Compound	Symmetry	Case	Functional	Remark	Result
diamond cubic Si	Fd-3m	Ga on Si's site next to interstitial Co, charge 0, spin 1, about C3v symmetry, nucleus: Co with 1 Ga at 2.43 Å and 9 Si at 2.45 to 2.76 Å, part of the defect and with the most spin	DD-PBE0 on HSE06 geometries	-	spin density integrated over the atom's Voronoi cell 1.594 electrons
vacancy-compensated Ca-doped Pca2₁ Hf0.5Zr0.5O2, Ca on 6.25% of cation sites and vacancies on 3.12% of O sites	-	uniform switching through the tetragonal structure, (001) film, ε_biax = 0%, one quasirandom Hf15Zr15Ca2O62 cell	DFT-r2SCAN	not checked against measurements	energy barrier for polarization reversal 44.6 meV per formula unit; ΔE between final and initial polarization states, E_final − E_initial, with dopants kept on their original sites 38.5 meV per formula unit; half the switched polarization along c 41.5 μC cm⁻²
Si3H8* + F* → SiH3SiH2SiH2* + HF* on Mo3Si(110) (Si termination, precovered with 14.8 F per nm²)	-	slab cell with a surface area of 1.35 nm²	harmonic transition-state theory on RPBE//rev-vdW-DF2	the surface itself rearranges; the layer rearranges into a lower form than its reference; it may split as it lands; the layer has a lower arrangement that the search missed; the barrier may be too high, as the path starts above the reactants' lowest state; the layer rearranges into a higher form than its reference, and a lower one may exist; may include a further rebuilding of the surface	log10 of the forward reaction rate per site in s⁻¹ at unit coverages and 200 °C -28.3; log10 of the forward reaction rate per site in s⁻¹ at unit coverages and 300 °C -21.6; log10 of the forward reaction rate per site in s⁻¹ at unit coverages and 400 °C -16.9
AlN	-	substitutional Co on the Al site, charge -1, spin 3/2, about C3v symmetry, nucleus: N with 4 Al at 1.89 to 1.90 Å, 3.09 Å from the atom with the most spin	DFT-HSE06	-	nitrogen-14 hyperfine interaction tensor eigenvalue closest to zero 0.35 MHz; ¹⁴N principal hyperfine coupling constant (middle by magnitude) 0.35 MHz; principal ¹⁴N hyperfine coupling constant of largest magnitude 1.25 MHz; core contribution to A_iso(¹⁴N) -0.13 MHz
nitrogen substituting for oxygen in amorphous indium zinc oxide with In:Zn = 2:1	-	on a fourfold-coordinated O site with Zn (1.94, 2.03 Å) and In (2.19, 2.20 Å) neighbors in the defect-free host	DFT-r2SCAN	a learned potential made the glass; not checked against measurements, and a related check on crystals missed; a single hole may be bound too weakly; one site in one model; in a larger cell the conduction band may take its electrons	U_eff 0.01 eV
In-Ga-O in the amorphous phase (In:Ga at. ratio 1:2)	-	O atom (bonded to 3 Ga; 3.34 Å from the defect) at an O vacancy holding one H (charge +1; as H on metal; the missing O was bonded to 1 In and 3 Ga; nearest metals Ga at 1.9 Å, Ga at 1.9 Å, Ga at 2.2 Å, In at 2.3 Å and Ga at 3.4 Å)	LAK on r2SCAN geometries	such values missed their lab check; a learned potential made the glass	¹⁷O C_Q 4.26 MHz
inward sulfur diffusion at IrSi(011) (Si-terminated)	-	axes b < a < c, 1.3 S atoms/nm², from its most stable site on the surface to that up to 2.15 Å deep	BEEF-vdW on rescaled rev-vdW-DF2 geometries	not checked against measurements; a whole plane shifted sideways, so it may depend on the slab's size; a lower route may have been missed; the saddle leads to a state with a displaced host atom	overall barrier height excluding zero-point energy 4.33 eV
vertically stacked bilayer of PtSSe over PtS2 (PtSSe ordered S-Pt-Se from below) in AbC AbC stacking	-	stacking notation starts at the bottom, capitals mark anions, common in-plane lattice imposed on the layers	optB86b-vdW	not checked against measurements	electrostatic potential step Δφ across the slab (vacuum above minus below) 682.3 mV; interlayer shear mode (SM) frequency for rigid layers 31.0 1/cm; interlayer breathing frequency ωLB in the rigid-layer model 28.3 1/cm
Ni2Si	Pnma, no. 62	Os diffusion via vacancies, substitutional on the Ni site, paired with a Ni vacancy, b < a < c setting	RPBE on r2SCAN geometries	the same calculation in r2SCAN missed its lab check	extrinsic diffusion activation energy (fixed vacancy concentration) 1.42 eV
(0001) face of beta-Si3N4 carrying 6.0 OH sites and 6.0 NH sites per nm²	-	band of the rock of CH3 bonded to N (mixed with the antisymmetric deformation of CH3 bonded to N; the highest in wavenumber of 3 such; 3 modes per cell) at the reacting site after the step O-H* + Hf(NMe2)4 → O-Hf(NMe2)3* + HNMe2, 1.5 nm² per periodic cell	DFT-PBEsol	such values missed their lab check in r2SCAN+rVV10; the product may have lower forms	intensity-weighted centroid of the harmonic frequencies 1241 1/cm
reaction MoH2Cp2* + H* → MoH2(Cp)* + CpH* on Mo/Si-terminated tetragonal MoSi2(110)	-	-	rev-vdW-DF2	this method missed its lab check; only an estimate, as no saddle converged	activation barrier from reactants adsorbed at infinite separation 0.94 eV
ordered Hf0.5Zr0.5O2	Pc, no. 7	pair made of substitutional Ta on the Hf site and substitutional Al on the Hf site, polar orthorhombic phase, Hf and Zr in alternate (001) planes, charge +1, spin 1/2, about C1 symmetry, nucleus: O with 1 Al at 1.95 Å, 1 Zr at 2.37 Å and 1 Hf at 2.47 Å, with the most spin	DFT-HSE06	-	Np↑ − Np↓ in the atom's PAW sphere 0.648 electrons